- chalcopyrite copper gallium sulfide: DFT-PBEsol density 4.482 g/cm³, mean distance to the nearest neighbour 2.276 Å, lattice constant a 5.283 Å, lattice constant c 10.48 Å, mean distance from the Cu site to its 4 nearest neighbours 2.270 Å; vs experiment: density = 4.4 g/cm³ (gallite, calculated from lattice constants, X-ray cell), a = 5.36, c = 10.49 Å (chalcopyrite, 298 K)
- CuSiS2Se in #12: rev-vdW-DF2 density 3.776 g/cm³, mean distance to the nearest neighbour 2.214 Å, lattice constant a 12.71 Å, lattice constant b 3.409 Å, lattice constant c 9.558 Å, β of the conventional cell 94.28 °